With PBE0-D3(BJ)/SMD//B3LYP-D4, we obtain for the Si–O bond-breaking step in the wet etching of SiO2 (modeled by the Si(OH)3-OSi(OH)3 cluster) by aqueous HF with H3PO4 (reactants plus 3 explicit H2O, preformed etchant complex conc. 1 M, associative mechanism) (remark: this method missed its lab check; the change with temperature is unreliable) a decadic logarithm of the Eyring–Polanyi rate per bond in s⁻¹ at 80 °C with the pre-formed etchant complex at 1 mol dm⁻³ of 2.8 and a decadic logarithm of the Eyring–Polanyi rate per bond in s⁻¹ at 160 °C with the pre-formed etchant complex at 1 mol dm⁻³ of 2.3. Calculations on the oxidation of the Si–Ge linkage in the SiGe model compound SiH(SiH3)2–GeH3 with AcOOH in H2O (extra explicit H2O: 3, etchant: 1 mol/L, mechanism: one-step oxidation) with r2SCAN-D4/SMD//B3LYP-D4 (remark: this method missed its lab check; the change with temperature is unreliable; ωB97M-V's barriers for Ge and SiGe are far above those from measured etch rates) yield a log10(k_Eyring/s⁻¹) per bond at 80 °C with 1 mol/L etchant of -1.2. Calculations on the aqueous cleavage of the Si-O bond of Si(OH)3-OSiH3 (a cluster model of SiO2) by acid hydrolysis with H3O⁺ (2 further explicit waters, etchant at 1 mol/L, associative path) with r2SCAN-D4/SMD//B3LYP-D4 (remark: this method missed its lab check; the change with temperature is unreliable; probably too high, as the hydronium must stay beside the bond) yield a log10(k_Eyring/s⁻¹) per bond at 80 °C with 1 mol/L etchant of -0.3 and a log10(k_Eyring/s⁻¹) per bond at 160 °C with 1 mol/L etchant of 0.5. With DLPNO-CCSD(T)/CBS//B3LYP-D4 plus ωB97M-V/SMD solvation, we obtain for acidic Si–O hydrolysis (cluster: Si(OH)2F-OSiH3, model for: SiO2, etchant: aq. H3O⁺) (1 further explicit water, etchant at 1 mol/L, associative path) (remark: this method missed its lab check; the change with temperature is unreliable; a structure keeps a stray imaginary mode; with so few waters the separated reactants lie too high, so the etchant seems too reactive) a log10(k_Eyring/s⁻¹) per bond at 80 °C with 1 mol/L etchant of -1.2 and a log10(k_Eyring/s⁻¹) per bond at 160 °C with 1 mol/L etchant of 0.0. Calculations on the wet-etch reaction in which aqueous F⁻ breaks the Si-Si bond of silicon modeled as a SiH2(OH)-SiH(SiH3)2 cluster (with 3 extra explicit water molecules and 1 M etchant, via an associative route) with PBE0-D3(BJ)/SMD//B3LYP-D4 (remark: this method missed its lab check; the change with temperature is unreliable) yield a log10(k_Eyring/s⁻¹) per bond at 80 °C with 1 mol/L etchant of 5.0. With DLPNO-CCSD(T)/CBS//B3LYP-D4 plus ωB97M-V/SMD solvation, we obtain for the aqueous cleavage of the B-F bond of [B(OH)2F-F]⁻ by OH⁻ (3 further explicit waters, etchant at 1 mol/L, dissociative path) (remark: this method missed its lab check; the change with temperature is unreliable; continuum solvation is poor at so high a charge) a log10(k_Eyring/s⁻¹) per bond at 80 °C with 1 mol/L etchant of -1.3. With PBE0-D3(BJ)/SMD//B3LYP-D4, we obtain for the aqueous cleavage of the Si-Si bond of SiH-Si across the dimer of a nine-atom cage cut from Si(100) and capped with H (a cluster model of silicon) by F⁻ (with 3 extra explicit water molecules and 1 M etchant, via an associative route) (remark: this method missed its lab check; the change with temperature is unreliable) a log10(k_Eyring/s⁻¹) per bond at 80 °C with 1 mol/L etchant of -2.5. With r2SCAN-D4/SMD//B3LYP-D4, we obtain for the aqueous cleavage of the Si-C bond of SiF3-CH3 (a cluster model of a low-k organosilicate) by water (1 further explicit water, in pure water, associative path) (remark: this method missed its lab check; the change with temperature is unreliable; a lower path may exist) a decadic logarithm of the Eyring–Polanyi rate per bond in s⁻¹ at 80 °C in neat water of -12.9 and a decadic logarithm of the Eyring–Polanyi rate per bond in s⁻¹ at 160 °C in neat water of -9.6. Calculations on Si–C bond cleavage in the SiC or SiCO cluster model Si(OH)2F-CH2SiH3 by F⁻ in aqueous solution (with 3 extra explicit water molecules and 1 M etchant, via an associative route) with r2SCAN-D4/SMD//B3LYP-D4 (remark: this method missed its lab check; the change with temperature is unreliable) yield a log10(k_Eyring/s⁻¹) per bond at 80 °C with 1 mol/L etchant of -8.2. With r2SCAN-D4/SMD//B3LYP-D4, we obtain for aqueous-phase scission of the silicon–oxygen bond in Si(OH)F2-OSiH3 (a molecular model for SiO2) by the OH⁻ ion (with 3 extra explicit water molecules and 1 M etchant, via an associative route) (remark: this method missed its lab check; the change with temperature is unreliable) a log10(k_Eyring/s⁻¹) per bond at 80 °C with 1 mol/L etchant of 5.0. With ωB97M-V/C-PCM//B3LYP-D4, we obtain for aqueous Ge-Si scission with HF as the etching species (Ge(SiH3)3-SiH3 cluster for SiGe) (1 M etchant, +3 explicit H2O, direct reaction, no adduct formed) (remark: this method missed its lab check; the change with temperature is unreliable; ωB97M-V's barriers for Ge and SiGe are far above those from measured etch rates) a log10(k_Eyring/s⁻¹) per bond at 80 °C with 1 mol/L etchant of -20.6. Calculations on hydrolytic cleavage of the gallium–nitrogen bond of the GaN model compound Ga(OH)2(H2O)-NH2 by H2O in an aqueous medium (3 extra explicit H2O, pure water, hydrolysis reaction) with PBE0-D3(BJ)/SMD//B3LYP-D4 (remark: this method missed its lab check; the change with temperature is unreliable; the metal has fewer neighbors than in many solids, so may react far more easily than its film; the metal may hold too few waters; ωB97M-V's barriers on metals are below measured ones) yield a decadic logarithm of the Eyring–Polanyi rate per bond in s⁻¹ at 80 °C in neat water of 4.7 and a decadic logarithm of the Eyring–Polanyi rate per bond in s⁻¹ at 160 °C in neat water of 4.7. With LC-ωPBE-D3(BJ)/SMD//B3LYP-D4, we obtain for the aqueous cleavage of the Si-O bond of SiF-O at a corner of the cage Si4O6, whose other corners bear H (a cluster model of SiO2) by HF (with 3 extra explicit water molecules and 1 M etchant, via an associative route) (remark: this method missed its lab check; the change with temperature is unreliable) a log10(k_Eyring/s⁻¹) per bond at 80 °C with 1 mol/L etchant of 5.7. Calculations on the aqueous cleavage of the Si-Si bond of Si(GeH3)(SiH3)(OH)-SiH3 (a cluster model of SiGe) by OH⁻ (3 further explicit waters, etchant at 1 mol/L, associative path) with LC-ωPBE-D3(BJ)/SMD//B3LYP-D4 (remark: this method missed its lab check; the change with temperature is unreliable) yield a log10(k_Eyring/s⁻¹) per bond at 80 °C with 1 mol/L etchant of 3.5. With LC-ωPBE-D3(BJ)/SMD//B3LYP-D4, we obtain for acidic Ta–O hydrolysis (cluster: TaO(OH)2-OTaO(OH)2, model for: Ta2O5, etchant: aq. H3O⁺) (1 further explicit water, etchant at 1 mol/L, hydrolysis) (remark: this method missed its lab check; the change with temperature is unreliable; rough, as its top isn't a saddle; the metal has fewer neighbors than in many solids, so may react far more easily than its film; the metal may hold too few waters; with so few waters the separated reactants lie too high, so the etchant seems too reactive; ωB97M-V's barriers on metals are below measured ones; forms with a further bridge, which can be much lower, were left out) a log10(k_Eyring/s⁻¹) per bond at 80 °C with 1 mol/L etchant of 3.8 and a log10(k_Eyring/s⁻¹) per bond at 160 °C with 1 mol/L etchant of 5.3. With ωB97M-V/C-PCM//B3LYP-D4, we obtain for H3PO4-mediated Si–N bond cleavage in the Si(NH2)2(OH)-NH2 cluster model of SiN_x in water (with 3 extra explicit water molecules and 1 M etchant, via an associative route) (remark: this method missed its lab check; the change with temperature is unreliable; ωB97M-V's Si-N barriers are far below those from measured etch rates) a log10(k_Eyring/s⁻¹) per bond at 80 °C with 1 mol/L etchant of 7.0 and a log10(k_Eyring/s⁻¹) per bond at 160 °C with 1 mol/L etchant of 8.3. With LC-ωPBE-D3(BJ)/SMD//B3LYP-D4, we obtain for the aqueous cleavage of the Si-O bond of Si(OSiH3)F2-OSiH3 (a cluster model of SiO2) by water (helped by NH3) (3 further explicit waters, etchant at 1 mol/L, associative path) (remark: this method missed its lab check; the change with temperature is unreliable) a log10(k_Eyring/s⁻¹) per bond at 80 °C with 1 mol/L etchant of 4.1. Calculations on the H2SO4-promoted aqueous-phase hydrolysis of the Si-O linkage in the Si(OH)3-OSi(OH)3 cluster representing SiO2 (reactants plus 3 explicit H2O, preformed etchant complex conc. 1 M, associative mechanism) with PBE0-D3(BJ)/SMD//B3LYP-D4 (remark: this method missed its lab check; the change with temperature is unreliable) yield a decadic logarithm of the Eyring–Polanyi rate per bond in s⁻¹ at 80 °C with the pre-formed etchant complex at 1 mol dm⁻³ of 0.3 and a decadic logarithm of the Eyring–Polanyi rate per bond in s⁻¹ at 160 °C with the pre-formed etchant complex at 1 mol dm⁻³ of 0.7. With ωB97M-V/C-PCM//B3LYP-D4, we obtain for the neutral hydrolysis of the Si–H bond of SiGe in aqueous media (cluster model: SiH(GeH3)F–H) (in neat water with 3 additional explicit waters, associative route) (remark: this method missed its lab check; the change with temperature is unreliable) a decadic logarithm of the Eyring–Polanyi rate per bond in s⁻¹ at 80 °C in neat water of -0.4 and a decadic logarithm of the Eyring–Polanyi rate per bond in s⁻¹ at 160 °C in neat water of 0.6. Calculations on the Zr-O bond-breaking reaction in wet etching of Zr silicate by aqueous HF (cluster model Zr(OH)3-OSi(OH)3) (1 M etchant, 3 more waters treated explicitly, bond from the metal to the incoming group forms first) with ωB97M-V/C-PCM//B3LYP-D4 (remark: this method missed its lab check; the change with temperature is unreliable; the metal has fewer neighbors than in many solids, so may react far more easily than its film; the metal may hold too few waters; ωB97M-V's barriers on metals are below measured ones; forms with a further bridge, which can be much lower, were left out) yield a log10(k_Eyring/s⁻¹) per bond at 80 °C with 1 mol/L etchant of 1.6. With PBE0-D3(BJ)/SMD//B3LYP-D4, we obtain for H2SO4-mediated Si–N bond cleavage in the Si(OH)3-NH2 cluster model of SiN_x in water (reactants plus 3 explicit H2O, preformed etchant complex conc. 1 M, associative mechanism) (remark: this method missed its lab check; the change with temperature is unreliable; ωB97M-V's Si-N barriers are far below those from measured etch rates) a decadic logarithm of the Eyring–Polanyi rate per bond in s⁻¹ at 80 °C with the pre-formed etchant complex at 1 mol dm⁻³ of 8.7 and a decadic logarithm of the Eyring–Polanyi rate per bond in s⁻¹ at 160 °C with the pre-formed etchant complex at 1 mol dm⁻³ of 9.8. With r2SCAN-D4/SMD//B3LYP-D4, we obtain for aqueous-phase scission of the silicon–oxygen bond in Si(OH)2F-OSiH3 (a molecular model for SiO2) by the H2F3⁻ ion (with 3 extra explicit water molecules and 1 M etchant, via an associative route) (remark: this method missed its lab check; the change with temperature is unreliable) a log10(k_Eyring/s⁻¹) per bond at 80 °C with 1 mol/L etchant of 7.8. Calculations on dimer opening by OH⁻ in water at the Si-Si bond of Si(OH)-Si (silicon cluster model: Si9 cage from Si(100), H-terminated) (1 M etchant, +3 explicit H2O, direct reaction, no adduct formed) with ωB97M-V/C-PCM//B3LYP-D4 (remark: this method missed its lab check; the change with temperature is unreliable; a lower path may exist) yield a log10(k_Eyring/s⁻¹) per bond at 80 °C with 1 mol/L etchant of 3.2. With ωB97M-V/C-PCM//B3LYP-D4, we obtain for aqueous Si-N scission with H3PO4 as the etching species (Si(OH)3-N(CH3)2 cluster for SiCN) (with 3 extra explicit water molecules and 1 M etchant, via an associative route) (remark: this method missed its lab check; the change with temperature is unreliable; ωB97M-V's Si-N barriers are far below those from measured etch rates) a log10(k_Eyring/s⁻¹) per bond at 80 °C with 1 mol/L etchant of 9.1 and a log10(k_Eyring/s⁻¹) per bond at 160 °C with 1 mol/L etchant of 9.9. With PBE0-D3(BJ)/SMD//B3LYP-D4, we obtain for the aqueous cleavage of the Si-Si bond of Si(SiH3)F2-SiH3 (a cluster model of silicon) by HF2⁻ (3 further explicit waters, etchant at 1 mol/L, associative path) (remark: this method missed its lab check; the change with temperature is unreliable) a log10(k_Eyring/s⁻¹) per bond at 80 °C with 1 mol/L etchant of 1.1. Calculations on the aqueous oxidation of the Si-H bond of Si(SiH3)(NH2)(OH)-H (a cluster model of silicon with nitrogen) by HO2⁻ (multistep oxidation in 1 M etchant with 3 extra explicit solvent waters) with DLPNO-CCSD(T)/CBS//B3LYP-D4 plus ωB97M-V/SMD solvation (remark: this method missed its lab check; the change with temperature is unreliable; probably overstates the barrier, as another protonated group would leave first) yield a log10(k_Eyring/s⁻¹) per bond at 80 °C with 1 mol/L etchant of 5.8. With PBE0-D3(BJ)/SMD//B3LYP-D4, we obtain for Si–Si bond cleavage in SiH(SiH3)(OH)-SiH3 (a cluster model of silicon) via acid hydrolysis with aqueous H3O⁺ (with 3 extra explicit water molecules and 1 M etchant, via an associative route) (remark: this method missed its lab check; the change with temperature is unreliable; probably too high, as the hydronium must stay beside the bond) a log10(k_Eyring/s⁻¹) per bond at 80 °C with 1 mol/L etchant of -11.2 and a log10(k_Eyring/s⁻¹) per bond at 160 °C with 1 mol/L etchant of -8.7. With LC-ωPBE-D3(BJ)/SMD//B3LYP-D4, we obtain for the aqueous cleavage of the Si-O bond of Si(OSiH3)2(CH3)-OSiH3 (a cluster model of a low-k organosilicate) by water (3 further explicit waters, in pure water, associative path) (remark: this method missed its lab check; the change with temperature is unreliable) a decadic logarithm of the Eyring–Polanyi rate per bond in s⁻¹ at 80 °C in neat water of -5.4 and a decadic logarithm of the Eyring–Polanyi rate per bond in s⁻¹ at 160 °C in neat water of -3.9. With ωB97M-V/C-PCM//B3LYP-D4, we obtain for the aqueous cleavage of the Zn-O bond of Zn(OH)(H2O)2-OSn(OH)3 (a cluster model of an oxide of In, Ga, Zn or Sn, such as IGZO or ITO) by HF with H3O⁺ (3 further explicit waters, etchant at 1 mol/L, its parts already together, a path on which the metal first binds the new group) (remark: this method missed its lab check; the change with temperature is unreliable; the metal has fewer neighbors than in many solids, so may react far more easily than its film; the metal may hold too few waters; ωB97M-V's barriers on metals are below measured ones; forms with a further bridge, which can be much lower, were left out) a decadic logarithm of the Eyring–Polanyi rate per bond in s⁻¹ at 80 °C with the pre-formed etchant complex at 1 mol dm⁻³ of 10.6. With PBE0-D3(BJ)/SMD//B3LYP-D4, we obtain for the aqueous cleavage of the Si-Si bond of Si(OSiH3)(SiH3)(OH)-SiH3 (a cluster model of silicon with oxygen) by HF2⁻ (with 3 extra explicit water molecules and 1 M etchant, via an associative route) (remark: this method missed its lab check; the change with temperature is unreliable) a log10(k_Eyring/s⁻¹) per bond at 80 °C with 1 mol/L etchant of 3.1. With PBE0-D3(BJ)/SMD//B3LYP-D4, we obtain for the aqueous cleavage of the Ge-O bond of Ge(GeH3)3-OH (a cluster model of germanium) by HF with H3O⁺ (reactants plus 3 explicit H2O, preformed etchant complex conc. 1 M, associative mechanism) (remark: this method missed its lab check; the change with temperature is unreliable) a decadic logarithm of the Eyring–Polanyi rate per bond in s⁻¹ at 80 °C with the pre-formed etchant complex at 1 mol dm⁻³ of 8.4. With PBE0-D3(BJ)/SMD//B3LYP-D4, we obtain for the aqueous cleavage of the Si-N bond of SiF3-NHSiH3 (a cluster model of silicon nitride) by F⁻ (3 further explicit waters, etchant at 1 mol/L, associative path) (remark: this method missed its lab check; the change with temperature is unreliable; ωB97M-V's Si-N barriers are far below those from measured etch rates) a log10(k_Eyring/s⁻¹) per bond at 80 °C with 1 mol/L etchant of 5.8.